| Compound | Space group | System | Theory | Remark | Result |
|---|---|---|---|---|---|
| c-BP | - | In atom occupying a B lattice site, neutral | r²SCAN | - | distance from In to P (the 4 nearest P) 2.32 Å; stretching force constant between In and P (the 4 nearest P) 14.2 eV/Å² |
| amorphous Ga2O3 | - | O atom (bonded to 4 Ga; 3.54 Å from the defect) at interstitial H (charge +1; as a hydroxyl; nearest metals Ga at 2.4 Å, Ga at 2.6 Å, Ga at 2.6 Å, Ga at 3.1 Å and Ga at 3.4 Å) | HSE06 on r2SCAN geometries | such values missed their lab check; a learned potential made the glass; includes a lasting rearrangement of the glass | quadrupole coupling C_Q of ¹⁷O -1.77 MHz |
| clean (110) surface of molybdenum | - | band of the antisymmetric N-H stretch of NH2 bonded to two Mo (one mode per cell) at the reacting site after the step NH3 → NH2* + H* (NH3 dissociates at a bond to H), 1.1 nm² cell | GGA-PBEsol | the product may have lower forms | mean length of the stretching bonds 1.027 Å |
| bare tungsten(110) | - | reaction HfCl4 → HfCl3* + Cl* at a full inhibitor layer of butylamine (bound by BuNH2 → C4H10N* + ½ H2; 6.1 per nm²), less one molecule per cell,, 1.48 nm² cell | optB88-vdW//r2SCAN+rVV10 | not checked against measurements; the inhibitors move aside, over an unknown barrier | reaction energy (from the separated reactants to the adsorbed products) 0.51 eV |
| HfZrO4 | Pc | C on O's site next to Mg on Hf's site, polar orthorhombic phase, Hf and Zr in alternate (001) planes, charge +2, at a 3-fold site of O, C1 symmetry, local vibrational mode: the highest of 3, mainly a stretch of O-C | r²SCAN | its lab check passed, but had no case like this | harmonic wavenumber 1317 cm-1; harmonic wavenumber (¹³C in place of ¹²C at the defect's C) 1285 cm-1; harmonic wavenumber (¹⁸O in place of ¹⁶O at an O 1.30 Å from the defect's C) 1293 cm-1 |
| amorphous indium gallium zinc oxide with an atomic ratio of In:Ga:Zn = 10:1:1 | - | O atom (bonded to 4 In at 2.22 to 2.29 Å), defect-free, quenched sample 3 | r²SCAN | such values missed their lab check; a learned potential made the glass | quadrupole coupling C_Q of ¹⁷O -2.77 MHz; field-gradient asymmetry η 0.65 |
| the reaction Sc(CH3)Br2* + H* → ScBr2* + CH4* on Al/Sc-terminated Al3Sc(111) | - | - | optB88-vdW//rev-vdW-DF2 | this method puts whole depositions too far uphill | reaction energy (each species adsorbed separately) 0.12 eV |
| oxidative attack of the aqueous HO₂⁻ ion on the Si–Ge bond of Si(OSiH₃)₃-GeH₃ (a model cluster for SiGe covered by its native oxide) | - | 3 further explicit waters, etchant at 1 mol/L, multistep oxidation | B3LYP-D4/C-PCM | this method missed its lab check; ωB97M-V's barriers for Ge and SiGe are far above those from measured etch rates | Gibbs energy rise at 25 °C (between the two points that set ωB97M-V's barrier) 18.9 kJ/mol |
| Mo₅Si₃ | I4/mcm, #140 | Mo-on-Si antisite defect, site of multiplicity 8 and symmetry m.2m | RPBE + dilute-defect thermodynamics with r2SCAN vibrations | not checked against measurements | log10 of the equilibrium concentration per lattice site at 400 °C (stoichiometric crystal) -8.1; log10 of the equilibrium concentration per lattice site at 400 °C (0.2 at.% excess Mo) -2.7; log10 of the equilibrium concentration per lattice site at 400 °C (0.2 at.% excess Si) -14.4 |
| amorphous Si3N4 with 4.3 NH2 and 4.3 NH per nm² | - | reaction N-H* + Ru(acac)3 → N-Ru(acac)2* + Hacac (Ru(acac)3 = tris(acetylacetonato)ruthenium), 2.33 nm² cell | optB88-vdW//r2SCAN+rVV10 | not checked against measurements; its edge-sharing tetrahedra may be unusually reactive; one patch of a glass that a learned potential made; the slab has a lower form | reaction energy (from the separated reactants to the adsorbed products) -0.34 eV; reaction energy (from the separated reactants to the separated products) 0.59 eV; reaction energy (from the separated reactants to the separated products, with the surface annealed) -0.18 eV; desorption energy of the gaseous product 0.93 eV |
| NiSi | Pnma, #62 | V_Si–H complex, H next to 3 Ni, including the vacancy's formation, H taken from H2 gas, removed Si referred to the pure element | r2SCAN+rVV10 on rescaled r2SCAN geometries | not checked against measurements | solution energy (without zero-point energy) 1.51 eV; solution energy (with zero-point energy from r2SCAN) 1.53 eV |
| Ti₅Si₃ | P6₃/mcm, #193 | Ni diffusion by exchange with a vacancy, on Ti's site, paired with a vacancy of Ti, rich limits set by the pure elements or spontaneous vacancies, ignoring other compounds | r²SCAN | this method missed its lab check; a lower electronic state may exist; diffusion in real samples may be far faster | activation energy of diffusion with equilibrium vacancies (Ti-rich) 5.29 eV; activation energy of diffusion with equilibrium vacancies (Si-rich) 3.99 eV |
| a-TiO₂ with a surface OH coverage of 4.1 per nm² | - | full inhibitor layer of acetylacetone (enol) (bound by Hacac + OH* → C5H7O2* + H2O), 1.46 nm² cell, 2.0 molecules per nm² | r2SCAN+rVV10 | one patch of a glass that a learned potential made; sensitive to the site | mean length of the O-Ti bonds to the surface 2.01 Å; mean Bader charge of a molecule's largest adsorbed fragment -0.61 e; change in the cell's dipole moment from the uninhibited surface (positive if its positive end points outward) 1.49 e Å |
| near-surface outward diffusion of atomic O in the Si-terminated Mo₃Si(110) slab | - | 1.5 O atoms/nm², from its most stable site up to 2.15 Å deep to that on the surface | rev-vdW-DF2 + harmonic transition-state theory | not checked against measurements | log10 of the rate constant in s⁻¹ (200 °C) 12.5; log10 of the rate constant in s⁻¹ (300 °C) 12.6; log10 of the rate constant in s⁻¹ (400 °C) 12.7 |
| sigma-5 (310)[001] symmetric tilt grain boundary in fcc Au with K impurity | - | one solute atom per 0.54 nm² | RPBE | only its sign in r2SCAN was checked against measurements | Rice-Wang change in the work of separation per solute atom (negative if embrittling) (solute at its most stable site on either fracture surface) -1.07 eV |
| atomic O on the Si-terminated CoSi2(111) surface | - | the most weakly bound atom of an adsorbed layer of 10.1 O atoms/nm² (5 per cell), with the others left on the surface, most stable site | rev-vdW-DF2 | the layer reconstructs the surface, and other reconstructions may be lower; metastable, as a structure with a displaced host atom lies lower | height of O above the clean surface's top atoms 0.82 Å; distance from O to the nearest Si 1.70 Å; distance from O to the nearest other O of the layer 2.56 Å; Bader charge of O -1.48 e |
| C replacing one Ni atom at a depth of 4.4 Å in Ni-terminated δ-Ni₂Si(100) | - | axes b < a < c, C relaxes off the site | RPBE on rescaled rev-vdW-DF2 geometries | the same calculation in rev-vdW-DF2 missed its lab check on pure metals; the clean slab may be magnetic | substitution energy (C taken from gaseous CH4 minus 2 H2, Ni returned to ferromagnetic solid Ni) 5.01 eV |
| bare Ru(0001) | - | reaction RuO4 → RuO3* + O* at a full inhibitor layer of butylphosphonic acid (bound by BuPO3H2 → PC4H10O3* + ½ H2; 5.7 per nm²), 1.57 nm² cell | rev-vdW-DF2//r2SCAN+rVV10 | not checked against measurements; includes a rearrangement of the surface; other bonds change too; the inhibitors move aside, over an unknown barrier; the reference layer relaxed to a lower form | reaction energy (from the separated reactants to the adsorbed products) -2.87 eV |
| zinc-blende AlAs | - | Co atom occupying an Al lattice site, with the pure elements as reservoirs | rev-vdW-DF2 with HSE06 band edges | not checked against measurements | formation energy with Fermi level in mid gap 2.33 eV; most stable charge with Fermi level in mid gap -1 e |
| bare RuAl(110) | - | N atom (bonded to 2 H and C, and to Ru of the surface) of intact adsorbed aniline, coverage 1.00 per nm² | PBEsol ΔSCF on r2SCAN+rVV10 geometries | not checked against measurements | core-level N 1s binding-energy shift (relative to N bonded to 2 H and C in gaseous aniline, after adding the adsorbate-free surface's work function) -0.06 eV |
| SiO₂ in non-crystalline form | - | one HCl molecule, at one cell's bottleneck, in a ring of 9 Si and 9 O atoms, centred 2.51 Å from the nearest atom of the undisturbed glass, closest contact H to O 1.70 Å, at the transition state | r2SCAN+rVV10 | a learned potential made the glass | Bader charge of the molecule -0.02 e; bond length in the molecule 1.292 Å; largest displacement of an atom of the glass 0.36 Å; strain energy of the glass 0.20 eV |
| Si:Sb (Fd-3m, 3.12 at.% substitutional, N_Sb = 1.5×10²¹ cm⁻³) | - | periodic array of neutral dopants, at the undoped r2SCAN lattice, no spin-orbit coupling | HSE06 on r2SCAN geometries | not checked against measurements | number of free electrons per dopant 1; calculated band gap of the undoped host 1.142 eV |
| gaseous CClBr2I | - | name: dibromochloroiodomethane | binary-encounter-Bethe (BEB) theory on Hartree-Fock orbitals with an ωB97M-V threshold | not checked against measurements | electron-impact ionization rate coefficient (Maxwellian electrons, kT = 2 eV) 5.5e-16 m³/s; electron-impact ionization rate coefficient (Maxwellian electrons, kT = 3 eV) 4.5e-15 m³/s; electron-impact ionization rate coefficient (Maxwellian electrons, kT = 5 eV) 2.8e-14 m³/s; electron-impact ionization rate coefficient (Maxwellian electrons, kT = 10 eV) 1.3e-13 m³/s |
| alpha-Al2O3 | R-3c | As on Al's site, charge -3, spin 1/2, about C1 symmetry, nucleus: O with 4 Al at 1.83 to 2.00 Å, 2.89 Å from the atom with the most spin | DD-PBE0 on HSE06 geometries | this charge is never the stable one | isotropic ¹⁷O hyperfine coupling a -64.8 MHz; axial ¹⁷O hyperfine coupling b (A∥ = a + 2b) -6.31 MHz; quadrupole coupling eQVzz/h of ¹⁷O 2.22 MHz; net spin on the atom (in its Voronoi cell) 0.065 electrons |